formula & system & method & remark & result \\
\hline
In-Zn-O in the amorphous phase (In:Zn at. ratio 1:1) & Zn atom (bonded to 4 O; 3.73 Å from the defect) at an O vacancy (charge +2; the missing O was bonded to 1 In and 2 Zn; nearest metals Zn at 2.1 Å, Zn at 2.1 Å, In at 2.5 Å, In at 3.4 Å and Zn at 3.5 Å) & DFT (r2SCAN) & not checked against measurements; a learned potential made the glass; without the cell's charged background, about 0.2 eV higher per unit of positive charge; with the core hole its sign may differ & initial-state Zn 1s core-level binding energy shift relative to the Zn average in the defect-free film -0.15 eV; initial-state Zn 1s core-level binding energy shift relative to the same atom in the defect-free structure -0.09 eV \\
β-Si3N4(0001) with 6.0 F and 6.0 NH per nm² & etch step (*N)SiF3 + H(g) → *N• + SiHF3(g) (H• breaking the last Si-N back bond, from the Si side; once the site has reacted with 2 HF), 1.50 nm² cell & r2SCAN+rVV10 & one edge is a state of the slab's back & calculated band gap of the thin slab before the reaction step, including surface states 4.62 eV; calculated thin-slab band gap including surface states at the transition state 0.83 eV; calculated E$_{g}$ (thin slab with surface states, after the step, any gaseous product desorbed) 1.13 eV \\
diamond(111), with one H on each top C atom, after adsorbing 18.3 O per nm² & removal of one surface atom as CO2(g), A = 0.88 nm² per surface cell & HSE06//r2SCAN+rVV10 & not checked against measurements; an upper bound & energy required for removal at the least strongly held site found, any ligands being taken from the surface 2.06 eV \\
monoclinic (P21/c) Hf0.5Zr0.5O2 with Ba on 6.25% of the cation sites and compensating vacancies on 3.12% of the O sites & clamped to the polar phase's (111) plane at 0% biaxial strain, in its own lowest orientation, one quasi-random Hf15Zr15Ba2O62 cell & DFT-LDA & not checked against measurements & calculated band gap (counting any defect levels) 3.61 eV \\
aluminum nitride & Sb incorporated on the N sublattice, spin-polarized, total moment 1 μB at charge state +1 and 0 μB at charge state 0 & DFT (r2SCAN) & the carrier changes its orbital on the way; such barriers missed their lab check, and real ones can be far lower & non-radiative hole-capture barrier by Marcus theory, starting from charge state 0 0.24 eV \\
gallium arsenide & Se–vacancy defect pair (Se$_\text{As}$–V$_\text{As}$), spin-polarized, total moment 0 μB at charge state 0 and 1 μB at charge state -1 & HISS + one-dimensional multiphonon theory with HSE06 coupling & one charge is never the lowest (negative U); the same atoms are lower as another defect; it has rearranged away from the named sites; one vibration describes it poorly; depends on where the coupling is taken; such values missed their lab check badly, and real capture can be far faster & electron capture cross section by direct multiphonon emission at 300 K for the defect in charge state 0 4.9e-20 cm² \\
corundum (alumina) & Hf–Mg defect pair (Hf$_\text{Al}$–Mg$_\text{Al}$), charge -1, spin 1/2, about C3 symmetry, nucleus: Al with 6 O at 1.86 to 1.99 Å, 3.73 Å from the atom with the most spin & PBEsol on HSE06 geometries & the isotropic part lacks core polarization & isotropic hyperfine parameter a for ²⁷Al 17.7 MHz; ²⁷Al anisotropic hyperfine constant b (A∥ = a + 2b) 1.29 MHz \\
clean (110) facet of rutile-structured SnO$_{2}$ & ligand transfer O* + TiF4 → O-TiF3* + F*, which hands F to a top Sn atom (originally bonded to 5 O), A = 1.29 nm² per surface cell & RPBE//r2SCAN+rVV10 & not checked against measurements; sensitive to the slab's thickness & adsorption energy before reaction (negative if bound) -0.87 eV; energy of the product relative to the separated reactants -0.66 eV \\
*AlH(CH$_{3}$)$_{2}$ → *AlH(CH$_{3}$) + *CH$_{3}$ on the Al-terminated (100) facet of NiAl & - & r2SCAN+rVV10//rev-vdW-DF2 & this method puts whole depositions too far uphill & reaction energy E$_{rxn}$, non-interacting separate adsorbates -0.63 eV \\
H/Si(111) (H-capped everywhere but the reacting site) & band of the rock of SiH2 bonded to Cl and Si (mixed with the motion of the slab's own bonds; one mode per cell) at the reacting site after the step SiH2Cl2(g) → SiH2Cl* + Cl* (at two neighbouring top atoms (bare Si and bare Si)), A$_{cell}$ = 1.2 nm² & r2SCAN+rVV10 & the product may have lower forms & harmonic vibrational frequency 487 cm⁻¹; ω$_{harm}$ (D in place of H) 408 cm⁻¹ \\
germanium & Bi on a lattice site, lowest-energy configuration for each charge state & DD-r2SCAN & - & charge-state +1 relaxation volume, Fermi level pinned to the valence band edge 17.6 Å3; ΔV$_{rel}$ (q = +1, E$_{F}$ = E$_{C}$) 25.4 Å3; slope of defect formation energy vs. (001) biaxial tensile strain, charge state +1, Fermi level at VBM -106 meV/%; ∂E$_{form}$/∂ε for [110] uniaxial loading with free lateral relaxation, tensile strain positive, charge +1, Fermi energy at the VBM -52 meV/% \\
Si–O bond scission in Si(CH$_{3}$)(OH)$_{2}$-OSiH$_{3}$, a molecular model of low-k organosilicate glass, via acidic hydrolysis with H$_{3}$O⁺ in water & plus 4 explicit H2O, etchant conc. 1 M, proceeding associatively & ωB97M-V/SMD//B3LYP-D4 & this method missed its lab check; in ωB97M-V/SMD it lies below a neighboring minimum, so is no barrier from that side; probably too high, as the hydronium must stay beside the bond & relative Gibbs free energy of TS1 (Si-O bond forming and 2 H transfers, 25 °C, separated reactants set to zero) 78.8 kJ mol⁻¹ \\
monoclinic gallium oxide & Cd incorporated on the Ga sublattice, octahedrally coordinated Ga site, q = -1, defect density 1e20 cm⁻³, without phonon-carrier scattering, orientation-averaged & r2SCAN + T-matrix and Boltzmann transport & this method missed its lab check on dopants that give free carriers; the defect's scattering is probably a little low & lattice thermal conductivity at 300 K with a boundary scattering length of 20 nm 5.37 W/(m K); lattice thermal conductivity at 300 K with a boundary scattering length of 100 nm 8.30 W/(m K); lattice thermal conductivity at 300 K with a boundary scattering length of 1000 nm 12.4 W/(m K) \\
α-quartz germanium dioxide & Be incorporated on the Ge sublattice & DD-RSH-CAM & - & lowest value of q among the stable charge states -2 e \\
F in an interstitial site at the Si-terminated CoSi$_{2}$(111)–Ti(0001) coincidence boundary & one solute atom per 0.86 nm², with Ti strained -2.2% and -2.2% to fit a 7:12 surface-cell match at 10.9° rotation & DFT (r2SCAN) & not checked against measurements; an idealized interface, with no sites tried inside the Ti; the partner has distorted; the fracture surfaces are metastable; the host has moments that may be an artifact; the interface was relaxed in a higher electronic state; the conductor would break within itself first & free-surface segregation energy from its most stable form, which pushes one Co off its site into an interstice, in bulk CoSi2 (negative if bound) (solute on the CoSi2 fracture surface) -3.16 eV \\
4H-silicon carbide & P incorporated on the C sublattice complexed with vanadium incorporated on the Si sublattice, 4H polytype, charge 0, spin 1, on the quasi-cubic site of C and the quasi-cubic site of Si, about C3v symmetry, nucleus: C with 4 Si at 1.87 to 1.89 Å, 4.03 Å from the atom with the most spin, mean of 6 alike & hybrid DFT (HSE06) & - & principal ¹³C hyperfine coupling constant of smallest magnitude 2.64 MHz; ¹³C hyperfine tensor eigenvalue with the second-largest absolute value 2.80 MHz; largest-magnitude principal value of the ¹³C hyperfine tensor 4.18 MHz; core polarisation term of the ¹³C isotropic HFCC -0.24 MHz \\